Calculated properties

CaAlGe (space group P-6m2) by DFT (r2SCAN) → nearest-neighbour bond length d(Al–Ge) 2.44 Å, nearest-neighbour bond length d(Ca–Al) 3.03 Å, nearest-neighbour bond length d(Ca–Ge) 3.14 Å
Ti2MnGa2 (space group P4/mbm) by DFT (r2SCAN) → shortest Ga–Ga distance 2.52 Å, nearest-neighbour bond length d(Mn–Ga) 2.59 Å, nearest-neighbour bond length d(Ti–Ga) 2.59 Å
Cs3RbOCl2 (space group Immm) by r2SCAN+rVV10 → nearest-neighbour bond length d(Rb–O) 2.70 Å, nearest-neighbour bond length d(Cs–O) 2.75 Å, nearest-neighbour bond length d(Cs–Cl) 3.56 Å
MgCrPaO6 (space group C2) by DFT (r2SCAN) → nearest-neighbour bond length d(Cr–O) 1.75 Å, nearest-neighbour bond length d(Mg–O) 2.03 Å, nearest-neighbour bond length d(Pa–O) 2.03 Å
AgCu2Se2 (space group C2/c) by DFT (r2SCAN) → nearest-neighbour bond length d(Cu–Se) 2.40 Å, nearest-neighbour bond length d(Ag–Se) 2.59 Å
Rb2K5Au3O2 (space group I4/mmm) by DFT (r2SCAN) → nearest-neighbour bond length d(K–O) 2.61 Å, nearest-neighbour bond length d(Rb–O) 2.68 Å, nearest-neighbour bond length d(K–Au) 3.54 Å
KNa2Tl3F6 (space group C2/m) by DFT (r2SCAN) → nearest-neighbour bond length d(Na–F) 2.25 Å, nearest-neighbour bond length d(Tl–F) 2.43 Å, nearest-neighbour bond length d(K–F) 2.59 Å
ZrAgInAl (space group Pmmm) by DFT (r2SCAN) → nearest-neighbour bond length d(Ag–In) 2.96 Å, nearest-neighbour bond length d(Zr–Al) 2.96 Å